{"compound": "a free-standing (101) film of 6 cation layers cut from tetragonal (P42/nmc) HfO2", "system": "indexed on a 3.6 × 3.6 × 5.2 Å cell, bare, doped with 1 Ti for Hf per 45 Å² cell, dopants in the outermost cation layer", "method": "r2SCAN+rVV10", "remark": "not checked against measurements; includes the doped film's leaving its phase", "site-averaged titanium effective coordination number": 3.6, "average bond length around titanium [Å]": 1.874, "mean QTAIM charge of Ti [e]": 2.26, "avg. bond-vector change (far from dopants) [Å]": 0.49}